Calculated properties

MnIn (P4/mmm)
functional: r2SCAN+SOC
density of states within about 0.2 eV of the Fermi level: 0.617 states/eV per atom
largest spin moment on one atom: 3.816 μB
largest orbital moment on one atom, in size: 0.011 μB

La₉Ru₂Sn₃ (#164)
functional: DFT-PBEsol
volume: 31 Å³ per atom